crystal  space group  case  functional  remark  result
amorphous 10:1:1 indium-gallium-zinc oxide  -  H atom (neighbours In at 1.92 Å (which has 4 O), In at 1.97 Å (5 O); nearest O at 2.47 and 2.53 Å) at interstitial H (charge -1; as H on metal; nearest metals In at 1.9 Å, In at 2.0 Å, Zn at 2.5 Å, In at 3.0 Å and In at 3.6 Å)  LAK on r2SCAN geometries  such values missed their lab check, which had only other elements; a learned potential made the glass; usually not the lowest form at this charge  C_Q (e²qQ/h) of ²H 0.035 MHz; asymmetry parameter of the nuclear quadrupole interaction 0.68
hexagonal GaN  -  B replacing Ga next to Ca replacing Ga (B_Ga–Ca_Ga), in its lowest form at each charge  HSE06  not checked against measurements  Fermi level above E_V at which the stable charge state changes between 0 and -1, for a hydrostatic volume change of -1.5% 1.044 eV; Fermi level above E_V at which the stable charge state changes between 0 and -1, for a hydrostatic volume change of +1.5% 1.148 eV; thermodynamic transition level ε(0/-1) relative to the valence band maximum under +2% biaxial strain in the (001) plane 1.032 eV; Fermi level above E_V at which the stable charge state changes between 0 and -1, for the lowest-energy defect orientation at -1% strain under uniaxial stress along [100] 1.039 eV; Fermi level above E_V at which the stable charge state changes between 0 and -1, for the lowest-energy defect orientation at +1% strain under uniaxial stress along [100] 1.075 eV
HfZrO₄  No. 7  F replacing O next to N replacing O (F_O–N_O), polar orthorhombic phase, Hf and Zr in alternate (001) planes, charge +1, spin 1/2, on the O site with 1 Hf and 2 Zr at a mean 2.11 Å and the O site with 2 Hf and 1 Zr at a mean 2.11 Å, about C1 symmetry, nucleus: O with 2 Hf at 2.04 to 2.17 Å and 1 Zr at 2.16 Å, 2.63 Å from the atom with the most spin  r2SCAN on HSE06 geometries  this charge is never the stable one; in a test radical the isotropic part was over 25% off the all-electron value  ¹⁷O Fermi contact term -19.6 MHz; ¹⁷O anisotropic hfi parameter (A∥ − a)/2 -9.01 MHz
amorphous In-Ga-Zn oxide (In:Ga:Zn = 1:1:2)  -  Ga atom (bonded to 4 O; 3.81 Å from the defect) at an O vacancy holding one H (charge -1; as H on metal; the missing O was bonded to 1 In, 1 Ga and 2 Zn; nearest metals In at 1.7 Å, Zn at 2.1 Å, Zn at 2.2 Å, Ga at 2.6 Å and Ga at 3.5 Å)  LAK on r2SCAN geometries  such values missed their lab check; a learned potential made the glass; metals trap two of the electrons, and in HSE06 such forms are almost never as stable as charge +1  gallium-71 quadrupolar coupling C_Q 8.8 MHz
CuAu-I ordered InGaAs2  P-4m2  Ru on Ga's site, In and Ga in alternate (001) planes (the real alloy is mostly random), charge +1, atom: Ga with 4 As at 2.47 to 2.53 Å, 4.1 Å from the defect  r2SCAN ΔSCF  such values missed their lab check, which had only other elements; one k-point can split like atoms by about 0.3 eV  binding-energy shift of the Ga 2p photoemission peak from its position in the defect-free material 0.12 eV; initial-state term of ΔE_B(Ga 2p) (defective minus perfect crystal) 0.17 eV; final-state contribution to the Ga 2p core-level shift relative to the perfect crystal -0.05 eV
dissociation of Co(cyclo[CCHCHCHCH])(CO)₂* into Co(CO)₂* and cyclo[CCHCHCHCH]* on Al/Co-terminated CoAl(110)  -  -  harmonic transition-state theory on r2SCAN+rVV10//rev-vdW-DF2  the same calculation in rev-vdW-DF2 missed its lab check on barriers; a ligand is bound by another atom than usual; the energy of spin polarization is rev-vdW-DF2's; no saddle, and the path may rise further; the slab's lower magnetic state isn't used  log10 of the reverse rate constant in s⁻¹ at 300 °C, per site at unit coverages 6.9
fivefold site of GaF₃(011̄2)  -  ligand transfer F* + SiCl(CH3)3 → Cl* + SiF(CH3)3, which hands Cl to a top Ga atom (originally bonded to 5 F), 2.01 nm² cell  rev-vdW-DF2//r2SCAN+rVV10  not checked against measurements  binding energy of the reactant on the surface before reaction (negative if bound) -1.05 eV; final-state energy before desorption, relative to the separated reactants -1.25 eV
initially clean Rh(100) after adsorption of 3.5 S atoms per nm²  -  1.15 nm² cell  r2SCAN+rVV10  its electronic state is in doubt; this method missed its lab check on level shifts  vacuum level relative to the Fermi level 5.34 eV; change in work function from the unmodified surface 0.14 eV